Simulation summary

crystal	space group	case	method	lowest zone-center optical phonon frequency (negative if imaginary) [cm-1]
Cs2AuAlH6	Cm	-	PET-OMat-S (machine-learned potential)	29.86
Pb4CdSTe4	R-3m	+1% uniaxial strain along [1-100]	r²SCAN	16.45